First-principles data

Q: What does PET-OMAD-S+D3(BJ) (machine-learned potential) give for ordered HgS$_{0.5}$Te$_{0.5}$ (space group No. 115) ([001] axis strained by +1.5%, remaining dimensions unchanged)?
A: The E$_{strain}$ is 1.322 meV/atom and the uniaxial normal stress (compression negative) is 0.959 GPa.

Q: What does PET-OMat-S+D3(BJ) (machine-learned potential) give for double perovskite Ba$_{2}$ScNbO$_{6}$ ((001) biaxial strain, ε = +1.6%)?
A: The E$_{strain}$ is 6.666 meV/atom and the average in-plane stress (tensile positive) is 4.542 GPa.

Task: estimate the rigid-ion Morse (force field) result for tetragonal SrZrO$_{3}$ (space group No. 140) (uniaxial strain ε = -1% along [110]).
Answer: E$_{strain}$ 1.400 meV/atom and uniaxial normal stress (compression negative) -3.225 GPa

Q: What does PET-OMAD-S (machine-learned potential) give for ordered Al$_{0.5}$Ga$_{1.5}$O$_{3}$ (space group No. 8) ((010) biaxial strain, ε = +2%)?
A: The E$_{strain}$ is 9.274 meV/atom and the average in-plane stress (tensile positive) is 7.069 GPa.

Task: estimate the DFT (LDA) result for GeBr$_{4}$ (space group No. 215) ((001) biaxial strain, ε = +4.5%).
Answer: E$_{strain}$ 4.708 meV/atom and average in-plane stress (tensile positive) 0.467 GPa

Task: estimate the GFN1-xTB (tight binding) result for W (space group No. 229) ((001) biaxial strain, ε = +2%).
Answer: E$_{strain}$ 16.78 meV/atom and average in-plane stress (tensile positive) 7.504 GPa

Task: estimate the DFT (r2SCAN) result for ordered CdSe$_{0.25}$Te$_{0.75}$ (space group No. 156) (+2% equibiaxial strain in (0001), other strain components zero) (remark: doubtful).
Answer: E$_{strain}$ 6.834 meV/atom

Q: What does rigid-ion Morse (force field) give for BaSr$_{2}$Ti$_{3}$O$_{9}$ (space group No. 65) ((001) biaxial strain, ε = +1%)?
A: The E$_{strain}$ is 1.762 meV/atom and the average in-plane stress (tensile positive) is 2.267 GPa.

Task: estimate the DFT-PBEsol result for CaZnO$_{2}$ (space group No. 115) ((001) biaxial strain, ε = +0.75%).
Answer: E$_{strain}$ 0.710 meV/atom and average in-plane stress (tensile positive) 1.258 GPa

Task: estimate the DFT-PBEsol result for SnSi$_{5}$Ge$_{6}$ (space group No. 8) (uniaxial strain ε = +1% along [010]).
Answer: E$_{strain}$ 0.876 meV/atom and uniaxial normal stress (compression negative) 1.275 GPa

Q: What does DFT-PBE give for RuAu$_{4}$ (space group No. 166) (+1.5% equibiaxial strain in (0001), other strain components zero) (remark: doubtful)?
A: The E$_{strain}$ is 8.195 meV/atom.

Q: What does PET-MAD-S 1.6 (machine-learned potential) give for PbCd$_{2}$F$_{6}$ (space group No. 139) (+3% equibiaxial strain in (001), other strain components zero)?
A: The E$_{strain}$ is 16.07 meV/atom and the average in-plane stress (tensile positive) is 5.591 GPa.

Task: estimate the PBE+D3(BJ) result for ordered BiTe$_{0.5}$Se$_{0.5}$ (space group No. 156) ([1$\bar{1}$00] axis strained by -4.5%, remaining dimensions unchanged).
Answer: E$_{strain}$ 17.50 meV/atom and uniaxial normal stress (compression negative) -4.144 GPa

Q: What does PET-OMAD-S (machine-learned potential) give for ZrAgZnC$_{2}$ (space group No. 119) ((001) biaxial strain, ε = -2.4%)?
A: The E$_{strain}$ is 12.56 meV/atom and the average in-plane stress (tensile positive) is -4.701 GPa.

Q: What does Vashishta (force field) give for wurtzite InP (sheared by +4.5% between the [11$\bar{2}$0] and [1$\bar{1}$00] axes)?
A: The E$_{strain}$ is 4.912 meV/atom and the shear stress is 1.291 GPa.

Task: estimate the DFT-PBE result for SrCuSb (space group No. 194) (uniaxial strain ε = +2% along [0001]).
Answer: E$_{strain}$ 1.786 meV/atom and uniaxial normal stress (compression negative) 1.069 GPa

Task: estimate the PBE+D3(BJ) result for GaAlNP (space group P3m1) (+0.8% biaxial strain in the (0001) plane).
Answer: E$_{strain}$ 1.355 meV/atom and average in-plane stress (tensile positive) 1.832 GPa

Task: estimate the BLYP result for B1 LiCl (uniaxial strain ε = -2% along [111]).
Answer: E$_{strain}$ 1.444 meV/atom and uniaxial normal stress (compression negative) -1.156 GPa

Task: estimate the DFT-PBEsol result for Ba$_{2}$CaB$_{2}$O$_{6}$ (space group No. 12) ((001) biaxial strain, ε = -1%).
Answer: E$_{strain}$ 1.913 meV/atom and average in-plane stress (tensile positive) -2.107 GPa

Q: What does PBE+D4 give for ordered GaP$_{0.5}$Sb$_{0.5}$ (space group No. 115) ((001) biaxial strain, ε = +0.5%)?
A: The E$_{strain}$ is 0.403 meV/atom and the average in-plane stress (tensile positive) is 0.497 GPa.

Task: estimate the PET-OMAD-S (machine-learned potential) result for 2H-SiC ((0001) biaxial strain, ε = +1%).
Answer: E$_{strain}$ 3.839 meV/atom and average in-plane stress (tensile positive) 5.770 GPa

Q: What does PET-OMat-S (machine-learned potential) give for Au4PbGeP4 (space group Amm2) (+0.75% biaxial strain in the (010) plane)?
A: The E$_{strain}$ is 1.567 meV/atom and the average in-plane stress (tensile positive) is 1.633 GPa.

Q: What does DFT-PBEsol give for ordered Sn$_{0.5}$Si$_{0.5}$O$_{2}$ (space group No. 65) (+1% equibiaxial strain in (001), other strain components zero)?
A: The E$_{strain}$ is 2.789 meV/atom and the average in-plane stress (tensile positive) is 4.932 GPa.

Q: What does PET-OMAD-S (machine-learned potential) give for Ba$_{2}$Hf$_{2}$P$_{3}$Cl$_{3}$ (space group No. 187) ((0001) biaxial strain, ε = -1.5%)?
A: The E$_{strain}$ is 2.225 meV/atom and the average in-plane stress (tensile positive) is -1.035 GPa.